Benchmark for NaYSe2 (R-3m)

Lattice constant c
- calculated, r²SCAN: 20.78 Å
- calculated, PBEsol: 20.69 Å
- calculated, PBE: 21.01 Å
- lab: 20.82 Å (α-NaFeO2 type, hexagonal axes)

Lattice constant a
- calculated, PBEsol: 4.086 Å
- calculated, r²SCAN: 4.131 Å
- calculated, PBE: 4.143 Å
- lab: 4.118 Å (α-NaFeO2 type, hexagonal axes)